{"compound": "freestanding ZrO2 membrane with (011) faces and 8 cation layers, derived from the polar oIII polymorph (Pca2_1)", "system": "ε_biaxial = -3%, bare slab, polar axis ∥ [001], +/− faces defined by as-cut P", "method": "r2SCAN+rVV10", "remark": "not checked against measurements; the film left that phase as it relaxed, and what it became depends on the search", "slab excess energy over the equally strained bulk, divided by the combined area of both faces [J m⁻²]": 1.462, "E − E_bulk(monoclinic P21/c, unstrained) [meV per cation]": 513.7, "vacuum level difference between the polar faces (positive minus negative) [eV]": 0.02}
{"compound": "unsupported (110) nanosheet comprising 8 cationic layers of c-HfO2 (Fm-3m)", "system": "double-sided H2O adsorption, 3 per side per 36 Å² cell", "method": "LDA on r2SCAN+rVV10 geometries", "remark": "not checked against measurements; the film left that phase as it relaxed, and what it became depends on the search", "surface excess energy per unit area relative to the parent crystal and gaseous H2O at 0 K, averaged over both sides [J m⁻²]": -1.055, "E_rel w.r.t. monoclinic P21/c bulk and H2O(g) at 0 K [meV per cation]": -129.6}
{"compound": "a free-standing (100) film of 6 cation layers cut from tetragonal (P42/nmc) Hf0.5Zr0.5O2", "system": "indexed on a 3.6 × 3.6 × 5.2 Å cell, Hf and Zr in alternate planes, bare", "method": "one-shot HSE06 on r2SCAN+rVV10 orbitals and geometries", "remark": "not checked against measurements; the film left that phase as it relaxed, and what it became depends on the search", "surface excess energy per unit area relative to the parent crystal, averaged over both sides [J m⁻²]": 1.143, "energy difference E − Em (m: bulk monoclinic P21/c phase) [meV per cation]": 566.4}